Computed values

ZrSe$_2$Br$_2$ in P$\bar{1}$, 2D sheet, 2 layers thick / SCAN+rVV10 / calculated minimum direct energy gap: 1.664 eV
HfZrTiS6, Cl substituting for S (next to 2 Hf and 1 Zr) in a sheet, 8.33% Cl / GGA-PBEsol (remark: doubtful) / total magnetic moment per cell: 0.333 μ_B / maximum local spin moment: 0.108 μ_B
WCr3Al2C2 in P3m1, (11-20) surface, 4.3 Å film / PET-OMat-S (machine-learned potential) / surface energy γ: 2.60 J m⁻²
Pb$_4$SnSSe$_4$ in I4/m, (100) surface plane, 9.5 Å slab / HSE06 / surface energy γ: 0.24 J m⁻²
CrAl$_{12}$ in Im$\bar{3}$, (001) surface plane, 11.2 Å slab / rMS-RPBEl (remark: doubtful: it includes the strain energy of another functional's geometry) / surface energy γ: 1.24 J m⁻²
BaSrIn in F$\bar{4}$3m, (110) surface plane, 14.4 Å slab / LDA / vacuum work function: 2.89 eV
Zr$_2$SbP in P6$_3$/mmc / HSE06 / calculated band gap E$_g$: 0.00 eV
Ca$_2$Pd$_2$Sn$_3$Ge in Cm / SOGGA (remark: doubtful: it includes the strain energy of another functional's geometry) / mixing enthalpy with respect to Cmcm CaPdSn$_2$ and Cmcm CaPdGe$_2$: 11.68 meV atom⁻¹